Compound  Symmetry  Theory  C44 [GPa]  Isotropic Poisson ratio (VRH)  Longitudinal wave speed cL in a polycrystal [km s⁻¹]  Aggregate shear-wave velocity VS [km s⁻¹]  Debye temperature (elastic) [K]
tetragonal intermetallic Fe₅SnAl₄  P4/mmm, No. 123  SevenNet-l3i5 (machine-learned potential)  88.91  0.298  6.560  3.516  501.2